## thermal ALD of MoSi₂ by sequential MoCl₅ and then SiH₂I₂ exposures on Mo/Si-terminated tetragonal-phase MoSi₂(110), doses: 10 Pa for 2 s then 100 Pa for 10 s, with 5 s purges
a mean-field microkinetic model on rev-vdW-DF2 (worse than guessing on published processes) results
remark: this model missed its lab check; some by-products' volatility is assumed; by-products leave only because the model's crowding weakens their binding; self-limited growth; the amount may depend on the film's assumed reach
net Mo gain per ALD cycle at a substrate temperature of 400 °C: 3.5 atoms/nm²
net Si gain per ALD cycle at a substrate temperature of 400 °C: 6.9 atoms/nm²

## amorphous GaZnO_x (Ga/Zn = 1/1), Ga atom (bonded to 4 O at 1.83 to 1.96 Å), defect-free, quenched sample 5
HSE06 on r2SCAN geometries results
remark: such values missed their lab check; a learned potential made the glass
⁷¹Ga quadrupole coupling C_Q (eQV_zz/h): -22.2 MHz

## α-quartz SiO2(0001) with 9.7 F per nm², etch step (*O)SiF3 + *Si-F → *O-*Si + SiF4(g) (SiF4 leaving, with a neighbour's F; once the site has reacted with 1 HF), 1.44 nm² cell
HSE06-D3(BJ)//r2SCAN+rVV10 with a ωB97M-V cluster correction results
remark: not checked against measurements
reaction energy to the adsorbed products, before desorption: 2.30 eV

## amorphous In-Ga-Zn oxide (In:Ga:Zn = 1:3:6), Zn atom (bonded to 4 O; 2.67 Å from the defect) at interstitial H (charge -1; as a hydroxyl; nearest metals Zn at 2.2 Å, Zn at 2.4 Å, Ga at 2.4 Å, Zn at 2.7 Å and Zn at 2.8 Å)
HSE06 on r2SCAN geometries results
remark: such values missed their lab check; a learned potential made the glass; metals trap two of the electrons, and in HSE06 such forms are almost never as stable as charge +1; includes a lasting rearrangement of the glass
QCC C_Q for Zn-67: -16.7 MHz

## amorphous In-Ga oxide (In:Ga = 1:2), In atom (bonded to 4 O and 1 H; to 5 O without the defect; 1.87 Å from the defect) at interstitial H (charge -1; as H on metal; nearest metals Ga at 1.6 Å, In at 1.9 Å, Ga at 2.9 Å, Ga at 3.3 Å and In at 3.6 Å)
r2SCAN results
remark: such values missed their lab check, which had only other elements; a learned potential made the glass; usually not the lowest form at this charge
¹¹⁵In C_Q: 213 MHz
η (EFG): 0.76

## N on O's site with added H near the interface of amorphous Al2O3 on amorphous InGaZnO4, 0.2 Å into the amorphous InGaZnO4 from interface 1
HISS results
remark: one site in one model; includes a wider rearrangement of the stack; the passivant doesn't stay bonded at the defect; not checked against measurements
binding energy E_b referenced to an isolated H atom, positive for a bound state, with the defect charge unchanged at +3: 3.69 eV

## yttrium at the Σ5 (310)[001] symmetric tilt grain boundary in bcc molybdenum, one solute atom per 0.78 nm²
r2SCAN results
remark: this method missed its lab check
min E_seg vs. substitutional solute in bulk Mo (E_seg < 0: segregation favored): -1.09 eV

## wurtzite AlN with 16.7% Ca and 16.7% Hf on the cation sublattice, (0001) film at 0% biaxial strain, one quasi-random Al32Ca8Hf8N48 cell, lowest unconstrained path found for polarization reversal in 48 formula units
HSE06 on r2SCAN+rVV10 geometries results
computed energy gap (at the transition state): 2.86 eV

## decomposition of Rh(CH₂CHCH₂)(CH₂CHCH)* to Rh(CH₂CHCH₂)* + CH₂CHCH* on the (110) face of RhAl terminated by both aluminum and rhodium and carrying 11.9 Al adatoms per square nanometer, 1.01 nm² cell
RPBE//rev-vdW-DF2 results
remark: this method puts whole depositions too far uphill
Δ_rE for separately adsorbed species: -1.55 eV

## gaseous Rh(hfac)(C2H4)2, name: bis(ethylene)(hexafluoroacetylacetonato)rhodium
G0W0@ωB97X-D3(BJ)//ωB97X-D3(BJ) results
remark: not checked against measurements
electron binding energy of occupied level 25, numbered downward from the highest with degenerate levels taken together: 18.5 eV
electron binding energy of occupied level 26, numbered downward from the highest with degenerate levels taken together: 19.6 eV
electron binding energy of occupied level 27, numbered downward from the highest with degenerate levels taken together: 20.0 eV
electron binding energy of occupied level 28, numbered downward from the highest with degenerate levels taken together: 20.4 eV
electron binding energy of occupied level 29, numbered downward from the highest with degenerate levels taken together: 20.9 eV
electron binding energy of occupied level 30, numbered downward from the highest with degenerate levels taken together: 22.0 eV

## atomic Al adsorbed on Al/Sc-terminated Al3Sc(111) precovered with 15.3 Al per nm², 2.03 nm² cell
rev-vdW-DF2 results
remark: this method missed its lab check on clean surfaces; an adsorbed state may be short-lived; the clean surface's cell may differ in width
adsorption energy difference from the bare surface (positive if weaker): 0.34 eV

## MgF₂ (110) surface, ligand transfer F* + AlCl2(CH3) → Cl* + AlFCl(CH3), which hands Cl to a top Mg atom (originally bonded to 5 F), 1.58 nm² cell
r2SCAN+rVV10 results
remark: this method missed its lab check on barriers; no saddle was found; the ligand ends on another atom
reaction barrier with respect to the adsorbed reactant: 2.45 eV

## rock-salt CaO with 8 Ba for Ca in 16 formula units, one quasi-random cell, stress-free, space group P1, pseudocubic axes a ≤ b ≤ c
LDA results
remark: the same calculation in PBEsol on the r2SCAN+rVV10 structure missed its lab check
ε_∞ along a: 4.28
ε_∞ along b: 4.30
optical permittivity ε_∞ along c: 4.27

## amorphous InGaZnO4, O atom (bonded to 3 In and 1 Zn; 2.70 Å from the defect) at an O vacancy with one H 2.7 Å away (charge -1; as H on metal; the missing O was bonded to 1 In and 3 Zn; the metals nearest to the vacant site are In at 1.4 Å, Zn at 2.2 Å, Zn at 2.4 Å, Zn at 3.0 Å and In at 3.2 Å)
r2SCAN results
remark: not checked against measurements; a learned potential made the glass; metals trap two of the electrons, and in HSE06 such forms are almost never as stable as charge +1; includes a lasting rearrangement of the glass; without the cell's charged background, about 0.2 eV higher per unit of positive charge; with the core hole its sign may differ
O 1s binding energy shift without final-state effects, relative to the O average in the defect-free film: 0.15 eV
initial-state O 1s core-level shift (CLS) from the same atom's binding energy in the pristine structure: -0.14 eV

## wurtzite gallium(III) nitride, Fe_Ga–As_N complex, charge +1, spin 2, about C3v symmetry, nucleus: Ga with 4 N at 1.94 to 2.00 Å, 4.66 Å from the atom with the most spin
HSE06 results
remark: may be spin-contaminated
e²qQ/h for ⁶⁹Ga: 13.0 MHz
quadrupole asymmetry parameter: 0.00
integrated spin magnetization in the atom's Voronoi volume: 0.003 electrons
p-projected spin magnetization within the atom's PAW sphere: 0.002 electrons

## wurtzite zinc(II) oxide (space group P6₃mc), F_O–Ag_Zn complex, charge +1, spin 1/2, about Cs symmetry, nucleus: F with 3 Zn at 2.08 to 2.11 Å, part of the defect, 2.58 Å from the atom with the most spin
PBEsol on HSE06 geometries results
remark: in a test radical the isotropic part was over 25% off the all-electron value
¹⁹F isotropic hfc constant: -4.95 MHz
¹⁹F dipolar hyperfine coupling T (A∥ = A_iso + 2T): 3.45 MHz